Simulation summary

reactant-side complex (gas-phase ligand exchange, GaH$_{2}$F + BH$_{3}$ → GaH$_{3}$ + BH$_{2}$F), spin singlet
functional: PBE0-D3(BJ)//ωB97X-D3(BJ)
remark: not checked against measurements
enthalpy change from the free reactants at 298 K: -139.7 kJ mol⁻¹

non-crystalline In-Zn oxide of metal composition In:Zn = 1:2, Zn atom (bonded to 4 O; 2.75 Å from the defect) at an O vacancy holding two H (charge +2; as one H on metal and a hydroxyl; the missing O was bonded to 1 In and 3 Zn; nearest metals Zn at 1.7 Å, In at 1.9 Å, Zn at 2.2 Å, Zn at 2.7 Å and In at 3.3 Å)
functional: r2SCAN meta-GGA
remark: such values missed their lab check; a learned potential made the glass
⁶⁷Zn quadrupolar coupling constant C_Q: 25.0 MHz
quadrupolar asymmetry parameter η$_{Q}$: 0.44

one Fe atom on free-standing monolayer 1H-WSe2 with O in place of one Se of the upper face, where it lands from above, in a periodic sheet of 81 atoms
functional: r2SCAN+rVV10
HOMO energy relative to the vacuum level on the atom's side: -4.25 eV
lowest unoccupied eigenvalue aligned to the electrostatic vacuum potential on the atom's side: -3.73 eV

gaseous Si(O)MeF, name: fluoro(methyl)oxosilicon
functional: binary-encounter-Bethe (BEB) theory on G0W0 levels//ωB97X-D3(BJ)
remark: not checked against measurements
total electron-impact ionization cross section Q$_{ion}$(12 eV): 0.0750 Å²
total electron-impact ionization cross section Q$_{ion}$(15 eV): 0.636 Å²
total electron-impact ionization cross section Q$_{ion}$(20 eV): 2.22 Å²
total electron-impact ionization cross section Q$_{ion}$(30 eV): 4.90 Å²
total electron-impact ionization cross section Q$_{ion}$(50 eV): 7.43 Å²
total electron-impact ionization cross section Q$_{ion}$(70 eV): 8.21 Å²

diamond(111), with one H on each top C atom, band of the C-H stretch of CH3 bonded to N (3 modes per cell) at the reacting site after the step C-H* + Hf(NMe2)4 → C-Hf(NMe2)3* + HNMe2, 0.9 nm² cell
functional: r2SCAN+rVV10
remark: the product may have lower forms
average length of the bonds undergoing the stretching vibration: 1.090 Å
Cartesian interatomic force constant along the bond: 30.2 eV/Å²

RuSi in Pm$\bar{3}$m, vacancy-mediated tantalum diffusion, substitutional on the Ru site, paired with V_Ru
functional: r2SCAN meta-GGA
Bader charge of Ta in the lowest-energy configuration: 0.79 e
magnetic moment of the tantalum atom in the minimum-energy configuration: 0 μ_B
defect relaxation volume in the ground state: 0.3 Å³
shortest Ta-Si distance in the lowest-energy state: 2.55 Å
shortest Ta-Ru distance in the lowest-energy state: 2.95 Å

(101)-oriented alpha-cristobalite SiO$_{2}$ with 4.9 Q3 Si-OH surface sites per nm², band of the O-H stretch of OH bonded to Hf (one mode per cell) at the reacting site after the step Hf-O-H* + ZnEt2 → Hf-O-ZnEt* + C2H6 (earlier: HfCl4 binds at O-H and loses Cl as HCl, then H2O replaces the grafted group's Cl with OH, releasing HCl (three times)), 1.6 nm² supercell
functional: r2SCAN+rVV10
remark: the product may have lower forms
average length of the bonds undergoing the stretching vibration: 0.958 Å
Cartesian interatomic force constant along the bond: 51.3 eV/Å²

Mo in Im-3m, Cl-S pair (Cl on Mo's site and S on Mo's site), 108-site supercell, 3.09 Å apart, on lattice sites 3.15 Å apart, sharing no host neighbours
functional: r2SCAN meta-GGA
nearest S–Mo separation: 2.45 Å
displacement of S from the ideal lattice site: 0.57 Å

a shorted capacitor of tetragonal (P4mm) PbZr0.5Ti0.5O3 (001) between Ni(001) electrodes, 17 cation planes thick, ending in (Zr,Ti)O2, ordered alloy, fcc Ni strained to fit the film, abrupt single-domain model, at the interface that the polarization points away from
functional: r2SCAN+rVV10
remark: not checked against measurements
area-normalised count of contacts from film titanium to electrode nickel: 12.6 per nm²
d$_{min}$(Ti_film–Ni_electrode): 2.91 Å
average Ti–Ni contact length (Ti in the film, Ni in the electrode): 2.92 Å

Al2O3 on GaN(0001), O atom (bonded to 1 H at 1.00 Å, 1 Al at 1.84 Å and 1 Ga at 1.93 Å; bonded to the added H; 0.8 Å into the amorphous Al2O3 from the interface at the Ga face (0001) of GaN) at an O vacancy with added 2 H (charge +4; 1.7 Å into the amorphous Al2O3 from the interface at the Ga face (0001) of GaN) in a stack
functional: HSE06 hybrid DFT
remark: one small model of the interface; the glass has partly ordered; includes a wider rearrangement of the stack; the passivant doesn't stay bonded at the defect
oxygen partial atomic charge (IAO scheme, ground state): -0.73 e

H-covered 3C-SiC(001)-2×1, reaction H* + H* → H2(g) (recombinative desorption) at the two atoms of one dimer (Si-H and Si-H), 1.52 nm² cell
functional: r2SCAN+rVV10
remark: not checked against measurements; other bonds change too
net reaction energy to the desorbed, separated products: 3.16 eV
ΔE$_{r}$ to the adsorbed product state, prior to desorption: 3.10 eV
desorption energy of the gaseous product: 0.06 eV

the aqueous oxidation of the Si-Si bond of SiF3-SiH2SiH3 (a cluster model of silicon) by peracetic acid, 3 further explicit waters, etchant at 1 mol/L, multistep oxidation
functional: ωB97M-V/C-PCM//B3LYP-D4
remark: this method missed its lab check
Gibbs free energy of the reactant complex relative to the separated reactants at 25 °C: 29.2 kJ mol⁻¹
G(TS1) − G(separated reactants) for Si–O bond formation with H transfer at 25 °C: 38.2 kJ mol⁻¹
Gibbs free energy of the intermediate (adduct) relative to the separated reactants at 25 °C: 42.3 kJ mol⁻¹
Gibbs free energy of TS2 relative to the free reactants at 25 °C (2 Si–O bonds form, Si–Si breaks and O–O breaks): 62.7 kJ mol⁻¹
relative Gibbs energy of the post-reaction complex (25 °C, separated reactants as zero): -506.6 kJ mol⁻¹

Cu in Fm-3m, Al-Mo pair (Al on Cu's site and Mo on Cu's site), 108-site supercell, 3.54 Å apart, on lattice sites 3.57 Å apart, sharing 4 host neighbours
functional: RPBE on rescaled r2SCAN geometries
remark: the same calculation in r2SCAN missed its lab check on indium's pairs in Cu and Ag; may not be converged with the k-mesh
binding energy (positive for attraction): 0.064 eV

zinc-blende SiGe in F-43m, P on Si's site next to a vacancy of Si, an ordered alloy, net spin 2 μB at charge -1 and 1 μB at charge -2
functional: r2SCAN meta-GGA
remark: the same atoms are lower as another defect; the spin is unsure; from an extrapolated curve; such barriers missed their lab check, and real ones can be far lower
E$_{b}$,n (classical, CC diagram, q = -1 before capture): 0.00 eV

reaction Ir(C2H4)2Cp(g) + 5/6 chd(g) → Ir(s) + 25/18 C6H6(g) + 17/6 C2H4(g), chd: 1,3-cyclohexadiene
functional: rev-vdW-DF2
remark: this method missed its lab check, putting depositions too far uphill
electronic reaction energy ΔE$_{r}$: -0.74 eV
reaction free energy at 200 °C with each gas at 1 bar: -2.61 eV
reaction free energy at 300 °C with each gas at 1 bar: -2.97 eV
reaction free energy at 400 °C with each gas at 1 bar: -3.32 eV

SiOₓ (amorphous, x = 1.5, cell formula Si$_{44}$O$_{66}$), one triplet O2 molecule, at one cell's bottleneck, in a ring of 7 Si and 7 O atoms, centred 2.32 Å from the nearest atom of the undisturbed glass, closest contact O to O 2.50 Å
functional: r2SCAN+rVV10
remark: not checked against measurements; the glass is a bond-switching model; the search can miss sites where the gas takes an electron or reacts
bottleneck energy of the easiest permeation path through the glass, relative to the permeant in vacuum: 0.59 eV
diffusion barrier (highest point on the lowest-barrier path through the glass, relative to the lowest-energy site): 0.90 eV
permeation-barrier zero-point correction ΔE$_{ZPE}$: 0.05 eV